Q: What does PBE+D3(BJ) give for monoclinic As2Te3 (arsenic telluride) (space group #12) (-0.8% axial strain in the [100] direction)?
A: The largest Te–ligand distance in the first coordination shell is 3.123 angstrom and the average strain perpendicular to the loading direction is 0.131 %.